DFT results

Al (single atom) / free-standing pristine 1L 1T-ZrS2; RPBE on r2SCAN+rVV10 geometries (remark: not checked against measurements; may not be converged); barrier to pass through the sheet from where it lands: 2.44 eV
an O vacancy with added 2 H near the interface of amorphous Al2O3 on amorphous InGaZnO4, 1.6 Å into the amorphous InGaZnO4 from interface 2; HISS (remark: one site in one model; a metastable level in HSE06; the glass itself may hold the carrier; the passivant doesn't stay bonded at the defect; the same calculation in HSE06 missed its lab check); transition level above valence band of amorphous InGaZnO4 (+1/0): 2.66 eV
clean monoclinic HfO2(001) surface, Cl atom (bonded to Mo) of intact adsorbed MoO2Cl2, adsorbed at an areal density of 0.95/nm²; PBEsol ΔSCF on r2SCAN+rVV10 geometries (remark: its lab check passed, but had no case like this; the surface is metastable, as it has a lower form; partly dissociated, with a bond stretched by over 18%; at best metastable, as a reacted form is lower; a bond of the surface opens); core-level Cl 2p3/2 binding energy (from the vacuum level of the adsorbate-free surface, calibrated to one measured line): 203.92 eV
amorphous InGaZnO4 of low density (4.75 g/cm³), In atom (with a share of the trapped electrons; neighbours O at 2.02, 2.03 and 2.12 Å; nearest metal Ga at 2.80 Å; 1.83 Å from the defect) at an O vacancy (charge 0; the missing O was bonded to 2 In and 1 Ga; nearest metals In at 1.7 Å, Ga at 1.7 Å, In at 1.8 Å, Zn at 3.4 Å and In at 3.8 Å); r²SCAN (remark: a learned potential made the glass); gain of s electrons in the atom's sphere (relative to the same atom without the defect): 0.05